| formula | space group | case | method | remark | result |
|---|---|---|---|---|---|
| La2Pd3Zn4Al | P-4m2, No. 115 | neutral He interstitial defect (He(i)), 30-atom cell | BEEF-vdW | - | density of states N(E) averaged over approximately E_F ± 0.4 eV 0.529 states/eV per atom |
| Cu4Al3GaTe8 | C2 | - | HSE06 | doubtful: it includes the strain energy of another functional's geometry | mixing enthalpy with respect to I-42d CuGaTe2 and I-42d CuAlTe2 0.263 meV/atom |
| Hg2Mg2SSe3 | Cm, No. 8 | - | HSE06 | - | cell volume per atom 27 A^3/atom |
| Cu2AlTeSe2 | Cmc21 | - | HSE06 | doubtful: it includes the strain energy of another functional's geometry | E_form -0.5 eV/atom |
| Sr2Rh3Sb4 | Fmmm | (110) surface, 10.3 Å film | PBEsol | - | theoretical energy band gap 0.0 eV |
| SnAsSe3 | R3m, No. 160 | - | HSE06+D3(BJ) | - | density of states N(E) averaged over approximately E_F ± 0.2 eV 0.402 states/eV per atom |
| stannite Ag2CdGeSe4(100) | I-42m, No. 121 | 14.7 Å film | HSE06 | - | E_vac − E_VBM 6.4 eV |
| Cd5S2Se3 | I-4m2 | (100) surface, 8.5 Å film | HSE06 | - | mean distance to the closest neighbouring atom 2.548 Å; separation of the film's two opposite outermost atomic planes 7.102 Å; min. internuclear distance 2.479 Å |
| ordered WSe0.5Te1.5 | P2/m, No. 10 | ultrathin sheet, 2 layers | rVV10 | - | harmonic average of the effective mass of holes over crystal directions 1.638 m0 |
| B3Si | Imma, No. 74 | Se at the Si position (Se(Si)) (site 1 of 2), 1 in 16 | BLYP | doubtful: it includes the strain energy of another functional's geometry | energy of substitution 0.5 eV |
| Ge2Si7C(11-20) | R3m, No. 160 | 7.5 Å film | vdW-DF | - | E_vac − E_F 4.5 eV |
| ScHfCuGa(110) | F-43m, No. 216 | 6.9 Å film | r2SCAN | - | specific surface energy 1.5 J/m² |